Computed values

Calculations on a neutral missing platinum atom (VPt) (4-fold site) in NiPt3La2Si4 (space group P-4m2, tetragonal) (30-atom cell) with HSE06 yield an electronic density of states near the Fermi level (within about 0.4 eV) of 0.380 states/eV per atom. Calculations on Hf4N (space group Cmmm, orthorhombic) with optB86b-vdW yield an electronic density of states near the Fermi level (within about 0.4 eV) of 0.637 states/eV per atom. Calculations on HfNi2Si2 (space group I4/mmm) with r²SCAN-L yield an electronic density of states near the Fermi level (within about 0.4 eV) of 0.545 states/eV per atom. Calculations on CoMn2S2O4 (space group Cm, monoclinic) with r²SCAN+rVV10 yield an electronic density of states near the Fermi level (within about 0.4 eV) of 0.298 states/eV per atom, an electron spin polarization in an energy window around E_F of -29.55 % and a largest atomic spin magnetic moment of 2.738 μB. With r²SCAN+SOC, we obtain for mercury on the zinc site (HgZn) in ZnIr4La2Ge3 (space group P-4m2, tetragonal) (1 in 4) an electronic density of states near the Fermi level (within about 0.4 eV) of 0.501 states/eV per atom. Calculations on Y2Sc2In2O (space group I4/mmm) with SG4 (remark: doubtful: the average over energy may be far from the value at the Fermi level itself, and can even change the other way) yield an electronic density of states near the Fermi level (within about 0.4 eV) of 0.584 states/eV per atom. Calculations on phosphorus on the arsenic site (PAs) in Sb4AsTe7 (space group P-3m1, trigonal) (1 in 4) with rVV10 yield an electronic density of states near the Fermi level (within about 0.4 eV) of 0.394 states/eV per atom. Calculations on a neutral missing tungsten atom (Va(W)) in WV3 (space group P4/mmm, tetragonal) (32-atom cell) with optB88-vdW yield an electronic density of states near the Fermi level (within about 0.4 eV) of 1.330 states/eV per atom. Calculations on Ga6V6Hf (space group Immm, orthorhombic) with PBEsol yield an electronic density of states near the Fermi level (within about 0.4 eV) of 0.841 states/eV per atom. Calculations on silver on the gold site (AgAu) (next to 12 Pd) in Au3Pd8 (space group C2/m, monoclinic) (1 in 9) with r2SCAN yield an electronic density of states near the Fermi level (within about 0.4 eV) of 1.341 states/eV per atom. Calculations on Ga2Ni3Sc (space group P6_3/mmc, hexagonal) with r2SCAN yield an electronic density of states near the Fermi level (within about 0.4 eV) of 0.465 states/eV per atom. With AM05, we obtain for Al8Pt2Rh3Ir3 (space group Fmm2, orthorhombic) an electronic density of states near the Fermi level (within about 0.4 eV) of 0.277 states/eV per atom. With r2SCAN, we obtain for a neutral W-on-Al antisite (next to 6 Al and 6 Ti) in Ti4WAl2C3 (space group R3m) (40-atom cell) an electronic density of states near the Fermi level (within about 0.4 eV) of 0.413 states/eV per atom. Calculations on CuPd9Pt2 (space group P4/mmm, tetragonal) with r²SCAN+D3(BJ)-ATM+SOC yield an electronic density of states near the Fermi level (within about 0.4 eV) of 1.364 states/eV per atom. With HSE12s, we obtain for NbTa2C3 (space group P-3m1, trigonal) an electronic density of states near the Fermi level (within about 0.4 eV) of 0.253 states/eV per atom. Calculations on GaCu2CaGe (space group Imm2, orthorhombic) with r²SCAN+SOC yield an electronic density of states near the Fermi level (within about 0.4 eV) of 0.353 states/eV per atom.